Computed values

According to harmonic transition-state theory on RPBE//rev-vdW-DF2, the reaction CH3C(CH2)CH3* → CH3C(CH2)CH2* + H* on Ru(0001) has a lg(k<sub>fwd</sub>/s⁻¹) at 200 °C of 7.4, a lg(k<sub>fwd</sub>/s⁻¹) at 300 °C of 8.4, a lg(k<sub>fwd</sub>/s⁻¹) at 400 °C of 9.1, a log10 of the site-normalized backward rate constant in s⁻¹ at unit coverages, 300 °C of 5.2 and a log10 of the reactive uptake coefficient per gas-surface collision at T = 300 °C of -7.8.

At the harmonic transition-state theory on rev-vdW-DF2 level, the conversion of adsorbed AlI<sub>3</sub> and adsorbed CuCl into adsorbed AlClI<sub>3</sub> and adsorbed Cu on Al-terminated θ-CuAl<sub>2</sub>(001) (remark: this method missed its lab check on barriers; further bonds break past the saddle) shows a log10 of the site-normalized forward rate constant in s⁻¹ at unit coverages, 200 °C of 10.5, a log10 of the site-normalized forward rate constant in s⁻¹ at unit coverages, 300 °C of 11.0 and a log10 of the site-normalized forward rate constant in s⁻¹ at unit coverages, 400 °C of 11.3.

According to harmonic transition-state theory on r²SCAN+rVV10//rev-vdW-DF2, cyclo[C(CH<sub>2</sub>CH<sub>3</sub>)(SiH)CHCHCHCH]* -> cyclo[C(CH<sub>2</sub>CH<sub>3</sub>)(Si)CHCHCHCH]* + H* on Si-terminated NiSi<sub>2</sub>(111) (remark: the same calculation in rev-vdW-DF2 missed its lab check on barriers) has a lg(k<sub>fwd</sub>/s⁻¹) at 200 °C of 3.9, a lg(k<sub>fwd</sub>/s⁻¹) at 300 °C of 5.7, a lg(k<sub>fwd</sub>/s⁻¹) at 400 °C of 7.0 and a log10 of the site-normalized backward rate constant in s⁻¹ at unit coverages, 300 °C of 6.5.

According to harmonic transition-state theory on r²SCAN+rVV10//rev-vdW-DF2, the reaction cyclo[C(CHCH)CCCHCHCH]* → cyclo[C(CHC)CCCHCHCH]* + H* on Mo(321) (remark: the same calculation in rev-vdW-DF2 missed its lab check on barriers) has a lg(k<sub>fwd</sub>/s⁻¹) at 200 °C of 9.3, a lg(k<sub>fwd</sub>/s⁻¹) at 300 °C of 10.0, a lg(k<sub>fwd</sub>/s⁻¹) at 400 °C of 10.6 and a log10 of the site-normalized backward rate constant in s⁻¹ at unit coverages, 300 °C of 4.2.

At the harmonic transition-state theory on RPBE//rev-vdW-DF2 level, the reaction Rh(C2H4)2(acac)* + H* → Rh(C2H4)2* + Hacac* on Rh(211) (Hacac: acetylacetone (enol), acac: acetylacetonate) (remark: only an estimate, as no saddle converged) shows a log10 of the site-normalized forward rate constant in s⁻¹ at unit coverages, 200 °C of 1.0, a log10 of the site-normalized forward rate constant in s⁻¹ at unit coverages, 300 °C of 3.3 and a log10 of the site-normalized forward rate constant in s⁻¹ at unit coverages, 400 °C of 5.0.

According to harmonic transition-state theory on r²SCAN+rVV10//rev-vdW-DF2, CH<sub>3</sub>C(CH<sub>3</sub>)CH<sub>3</sub>(a) → CH<sub>3</sub>C(CH<sub>2</sub>)CH<sub>3</sub>(a) + H(a) on the Si-terminated (112) face of the tetragonal polymorph of WSi<sub>2</sub> (remark: the same calculation in rev-vdW-DF2 missed its lab check on barriers) has a lg(k<sub>fwd</sub>/s⁻¹) at 200 °C of -5.9, a lg(k<sub>fwd</sub>/s⁻¹) at 300 °C of -2.7, a lg(k<sub>fwd</sub>/s⁻¹) at 400 °C of -0.5 and a log10 of the site-normalized backward rate constant in s⁻¹ at unit coverages, 300 °C of -1.4.

At the harmonic transition-state theory on rev-vdW-DF2 level, *Ni(CO)<sub>2</sub> decomposition to *Ni(CO) + *CO over the Ni/Si-terminated (010) facet of NiSi (lattice constants b < a < c) (remark: this method missed its lab check on barriers) shows a lg(k<sub>fwd</sub>/s⁻¹) at 200 °C of 12.2, a lg(k<sub>fwd</sub>/s⁻¹) at 300 °C of 12.3, a lg(k<sub>fwd</sub>/s⁻¹) at 400 °C of 12.3 and a log10 of the site-normalized backward rate constant in s⁻¹ at unit coverages, 300 °C of 9.6.

At the harmonic transition-state theory on RPBE//rev-vdW-DF2 level, the reaction Al(CH3CH(CH2)CH3)* + H* → Al* + CH3CH(CH3)CH3* on Al-terminated RuAl(100) (remark: a lower minimum lies just before the saddle) shows a log10 of the site-normalized forward rate constant in s⁻¹ at unit coverages, 200 °C of -0.1, a log10 of the site-normalized forward rate constant in s⁻¹ at unit coverages, 300 °C of 2.2 and a log10 of the site-normalized forward rate constant in s⁻¹ at unit coverages, 400 °C of 3.9.

According to harmonic transition-state theory on optB88-vdW//rev-vdW-DF2, the reaction SiCl* + H* → HCl* + Si* on Si-terminated MnP-type RhSi(011) (axes b < a < c) (remark: the same calculation in rev-vdW-DF2 missed its lab check on barriers) has a log10 of the site-normalized forward rate constant in s⁻¹ at unit coverages, 200 °C of -1.5, a log10 of the site-normalized forward rate constant in s⁻¹ at unit coverages, 300 °C of 1.1, a log10 of the site-normalized forward rate constant in s⁻¹ at unit coverages, 400 °C of 2.9 and a log10 of the site-normalized backward rate constant in s⁻¹ at unit coverages, 300 °C of 8.6.

According to harmonic transition-state theory on r²SCAN+rVV10//rev-vdW-DF2, the reaction SiH3N(CH3)2* → N(CH3)2* + SiH3* on Si-terminated C49-TiSi2(021) (axes a < c < b) (remark: the same calculation in rev-vdW-DF2 missed its lab check on barriers; the surface itself rearranges; the barrier may be too low, as DFT didn't follow the whole path) has a lg(k<sub>fwd</sub>/s⁻¹) at 200 °C of 7.5, a lg(k<sub>fwd</sub>/s⁻¹) at 300 °C of 8.6, a lg(k<sub>fwd</sub>/s⁻¹) at 400 °C of 9.3, a log10 of the site-normalized backward rate constant in s⁻¹ at unit coverages, 300 °C of 1.9 and a log10 of the reactive uptake coefficient per gas-surface collision at T = 300 °C of 0.0.

At the harmonic transition-state theory on r²SCAN+rVV10//rev-vdW-DF2 level, the reaction CH3CH2CH2C* → CH3CH2CHC* + H* on Al/Rh-terminated RhAl(110) (remark: the same calculation in rev-vdW-DF2 missed its lab check on barriers) shows a lg(k<sub>fwd</sub>/s⁻¹) at 200 °C of 8.5, a lg(k<sub>fwd</sub>/s⁻¹) at 300 °C of 9.2, a lg(k<sub>fwd</sub>/s⁻¹) at 400 °C of 9.7 and a log10 of the site-normalized backward rate constant in s⁻¹ at unit coverages, 300 °C of 6.2.

According to harmonic transition-state theory on r²SCAN+rVV10//rev-vdW-DF2, the reaction IrCl(CO)<sub>3</sub>* → IrCl(CO)<sub>2</sub>* + CO* on Si-terminated IrSi(011) (axes b < a < c) (remark: the same calculation in rev-vdW-DF2 missed its lab check on barriers; it probably has a faster way to split) has a lg(k<sub>fwd</sub>/s⁻¹) at 200 °C of 12.4, a lg(k<sub>fwd</sub>/s⁻¹) at 300 °C of 12.5, a lg(k<sub>fwd</sub>/s⁻¹) at 400 °C of 12.5, a log10 of the site-normalized backward rate constant in s⁻¹ at unit coverages, 300 °C of 7.0 and a log10 of the reactive uptake coefficient per gas-surface collision at T = 300 °C of 0.0.